Simulation summary

r2SCAN+D4 run on MgGa2S4 (magnesium gallium sulfide) (C2/c, monoclinic) finished: calculated E_gap = 2.69 eV
r2SCAN+rVV10 run on LuSi (Cmcm) finished: lattice constant a = 4.122 Å, length of lattice vector b = 10.200 Å, c-axis lattice parameter = 3.740 Å [experiment: a = 4.15, c = 3.75 Å (on the paper's own axes)]
r2SCAN0 run on Tl2SnS3 (C2/m, monoclinic), structure from r2SCAN with the rVV10 vdW correction finished: calculated E_gap = 2.24 eV [experiment: band gap = 1.44 eV (indirect)]
HSEsol run on CsOH (caesium hydroxide) (Cmc21, orthorhombic) finished: calculated E_gap = 5.46 eV
GGA-PBE run on Bi3O4Cl (C2/c, monoclinic) finished: calculated Eg^dir = 2.51 eV
optB86b-vdW run on MgAgAs-type ErPdSb finished: bulk elastic modulus = 99 GPa
r2SCAN+rVV10 run on vaesite (nickel disulphide) finished: elastic stiffness constant C33 = 201 GPa, elastic stiffness constant C44 = 70.6 GPa, elastic stiffness constant C66 = 70.6 GPa
HSE06+D3 run on Na2Ti2As2O (I4/mmm, tetragonal) finished: calculated E_gap = 0.39 eV